According to DFT-HSE06, AgGaSnSe4 in I-4 has a N_v*K* (electrons, HSE06) of 1, an effective mass m* of electrons along the axis of smallest mass from the HSE06 hybrid functional of 0.17 m₀, a m_e* (HSE06, heaviest direction) of 0.26 m₀, a minimum same-k energy spacing from the lowest conduction band to the next near the conduction band minimum in HSE06 of 1.76 eV, an assured Fermi surface complexity factor for electrons from HSE06 of 1 and an assured electron density-of-states effective mass (HSE06) of 0.18 m₀.
According to DFT-HSE06, tetragonal In₂P₄SnZn in I4̄ has a N_v*K* (electrons, HSE06) of 0.9, an effective mass m* of electrons along the axis of smallest mass from the HSE06 hybrid functional of 0.10 m₀, a m_e* (HSE06, heaviest direction) of 0.11 m₀, a minimum same-k energy spacing from the lowest conduction band to the next near the conduction band minimum in HSE06 of 0.65 eV, an assured Fermi surface complexity factor for electrons from HSE06 of 0.9 and an assured electron density-of-states effective mass (HSE06) of 0.10 m₀.
At the DFT-HSE06 level, SrGa2Te4 in Cccm shows a N_v*K* (electrons, HSE06) of 1, an effective mass m* of electrons along the axis of smallest mass from the HSE06 hybrid functional of 0.23 m₀, a m_e* (HSE06, heaviest direction) of 0.25 m₀, a minimum same-k energy spacing from the lowest conduction band to the next near the conduction band minimum in HSE06 of 1.35 eV, an assured Fermi surface complexity factor for electrons from HSE06 of 1 and an assured electron density-of-states effective mass (HSE06) of 0.23 m₀.
According to DFT-HSE06, cubic RhSbTe in P2₁3 has a N_v*K* (electrons, HSE06) of 2.4, an effective mass m* of electrons along the axis of smallest mass from the HSE06 hybrid functional of 1.24 m₀, a m_e* (HSE06, heaviest direction) of 1.24 m₀, a minimum same-k energy spacing from the lowest conduction band to the next near the conduction band minimum in HSE06 of 0.00 eV, an assured Fermi surface complexity factor for electrons from HSE06 of 2.4 and an assured electron density-of-states effective mass (HSE06) of 2.20 m₀.
According to DFT-HSE06, trigonal K₂P₂S₆Sn in P3̄ has a N_v*K* (electrons, HSE06) of 1.1, an effective mass m* of electrons along the axis of smallest mass from the HSE06 hybrid functional of 0.26 m₀, a m_e* (HSE06, heaviest direction) of 0.78 m₀, a minimum same-k energy spacing from the lowest conduction band to the next near the conduction band minimum in HSE06 of 1.82 eV, an assured Fermi surface complexity factor for electrons from HSE06 of 1.1 and an assured electron density-of-states effective mass (HSE06) of 0.36 m₀.
At the DFT-HSE06 level, InSn2Br5 in I4/mcm shows a N_v*K* (electrons, HSE06) of 3.9, an effective mass m* of electrons along the axis of smallest mass from the HSE06 hybrid functional of 0.30 m₀, a minimum same-k energy spacing from the lowest conduction band to the next near the conduction band minimum in HSE06 of 0.41 eV, an assured Fermi surface complexity factor for electrons from HSE06 of 3.1, an assured electron density-of-states effective mass (HSE06) of 0.94 m₀ and a smallest vertical energy difference, up to 5 eV, between the electron band and the next band near the conduction band edge in HSE06 of 0.41 eV.
At the DFT-HSE06 level, orthorhombic SnTe₄Zr in Cmc2₁ shows a N_v*K* (electrons, HSE06) of 2.1, an effective mass m* of electrons along the axis of smallest mass from the HSE06 hybrid functional of 0.32 m₀, a m_e* (HSE06, heaviest direction) of 0.63 m₀, a minimum same-k energy spacing from the lowest conduction band to the next near the conduction band minimum in HSE06 of 0.00 eV, an assured Fermi surface complexity factor for electrons from HSE06 of 2 and an assured electron density-of-states effective mass (HSE06) of 0.76 m₀.
At the DFT-HSE06 level, monoclinic Ag₂GeIn₂S₆ in Cc shows a N_v*K* (electrons, HSE06) of 0.9, an effective mass m* of electrons along the axis of smallest mass from the HSE06 hybrid functional of 0.24 m₀, a m_e* (HSE06, heaviest direction) of 0.28 m₀, a minimum same-k energy spacing from the lowest conduction band to the next near the conduction band minimum in HSE06 of 0.83 eV, an assured Fermi surface complexity factor for electrons from HSE06 of 0.9 and an assured electron density-of-states effective mass (HSE06) of 0.25 m₀.
At the DFT-HSE06 level, kesterite Cu₂Se₄SnZn shows a N_v*K* (electrons, HSE06) of 0.9, an effective mass m* of electrons along the axis of smallest mass from the HSE06 hybrid functional of 0.11 m₀, a m_e* (HSE06, heaviest direction) of 0.12 m₀, a minimum same-k energy spacing from the lowest conduction band to the next near the conduction band minimum in HSE06 of 1.75 eV, an assured Fermi surface complexity factor for electrons from HSE06 of 0.9 and an assured electron density-of-states effective mass (HSE06) of 0.10 m₀.
According to DFT-HSE06, chalcopyrite AgAlSe₂ in I4̄2d has a N_v*K* (electrons, HSE06) of 1, an effective mass m* of electrons along the axis of smallest mass from the HSE06 hybrid functional of 0.17 m₀, a m_e* (HSE06, heaviest direction) of 0.18 m₀, a minimum same-k energy spacing from the lowest conduction band to the next near the conduction band minimum in HSE06 of 0.95 eV, an assured Fermi surface complexity factor for electrons from HSE06 of 1 and an assured electron density-of-states effective mass (HSE06) of 0.17 m₀.
According to DFT-HSE06, rhombohedral As₂BaGa₂O₇ in R32 has a N_v*K* (electrons, HSE06) of 4.5, an effective mass m* of electrons along the axis of smallest mass from the HSE06 hybrid functional of 1.34 m₀, a m_e* (HSE06, heaviest direction) of 8.11 m₀, a minimum same-k energy spacing from the lowest conduction band to the next near the conduction band minimum in HSE06 of 0.68 eV, an assured Fermi surface complexity factor for electrons from HSE06 of 4.5 and an assured electron density-of-states effective mass (HSE06) of 5.07 m₀.
According to DFT-HSE06, tetragonal AgAlHg₂S₄ in I4̄2m has a N_v*K* (electrons, HSE06) of 0.9, an effective mass m* of electrons along the axis of smallest mass from the HSE06 hybrid functional of 0.17 m₀, a m_e* (HSE06, heaviest direction) of 0.18 m₀, a minimum same-k energy spacing from the lowest conduction band to the next near the conduction band minimum in HSE06 of 2.75 eV, an assured Fermi surface complexity factor for electrons from HSE06 of 0.9 and an assured electron density-of-states effective mass (HSE06) of 0.17 m₀.
At the DFT-HSE06 level, orthorhombic BaIn₂Te₄ in Cccm shows a N_v*K* (electrons, HSE06) of 0.9, an effective mass m* of electrons along the axis of smallest mass from the HSE06 hybrid functional of 0.27 m₀, a m_e* (HSE06, heaviest direction) of 0.34 m₀, a minimum same-k energy spacing from the lowest conduction band to the next near the conduction band minimum in HSE06 of 0.80 eV, an assured Fermi surface complexity factor for electrons from HSE06 of 0.9 and an assured electron density-of-states effective mass (HSE06) of 0.30 m₀.
According to DFT-HSE06, In2Si2O7 in C2/m has a N_v*K* (electrons, HSE06) of 1, an effective mass m* of electrons along the axis of smallest mass from the HSE06 hybrid functional of 0.37 m₀, a m_e* (HSE06, heaviest direction) of 0.43 m₀, an assured Fermi surface complexity factor for electrons from HSE06 of 1, an assured electron density-of-states effective mass (HSE06) of 0.39 m₀ and a smallest vertical energy difference, up to 5 eV, between the electron band and the next band near the conduction band edge in HSE06 of 3.53 eV.
At the DFT-HSE06 level, spinel In₂O₄Zn in Fd3̄m shows a N_v*K* (electrons, HSE06) of 1, an effective mass m* of electrons along the axis of smallest mass from the HSE06 hybrid functional of 0.24 m₀, a m_e* (HSE06, heaviest direction) of 0.24 m₀, an assured Fermi surface complexity factor for electrons from HSE06 of 1, an assured electron density-of-states effective mass (HSE06) of 0.24 m₀ and a smallest vertical energy difference, up to 5 eV, between the electron band and the next band near the conduction band edge in HSE06 of 3.63 eV.
According to DFT-HSE06, Ag2ZnSnS4 in I-4 has a N_v*K* (electrons, HSE06) of 0.9, an effective mass m* of electrons along the axis of smallest mass from the HSE06 hybrid functional of 0.19 m₀, a m_e* (HSE06, heaviest direction) of 0.20 m₀, a minimum same-k energy spacing from the lowest conduction band to the next near the conduction band minimum in HSE06 of 1.96 eV, an assured Fermi surface complexity factor for electrons from HSE06 of 0.9 and an assured electron density-of-states effective mass (HSE06) of 0.19 m₀.